DFT results

compound; space group; system; method; remark; CBM effective mass [m_0]
AlTaO4; Cm; on the lattice of VTaO4; PBE+U; doubtful; 2.34
PbSb2O6-type SrSb2O6; -; -3% axial strain along [0001] at fixed cross-section; PBE+D3(BJ); -; 0.40
ordered Ge0.75Si0.25O2; C2/m; -; DFT-PBEsol; -; 0.29
ordered Ge1.5Si1.5N4; C2; ε_biax = +1% in the (010) plane; DFT-PBE; -; 0.33
Zn5SSe2Te2; Imm2; uniaxial strain ∥ [100]: -1.6%; DFT (LDA); -; 0.08
CaAl2HfO6; Imm2; at 12 GPa; DFT-PBE; -; 1.08
ordered GeS0.25Se0.75; Cc; -; GLLB-SC; -; 0.26
YTaO4; P21; ε_biax = +1.6% in the (001) plane; DFT-PBE; -; 1.43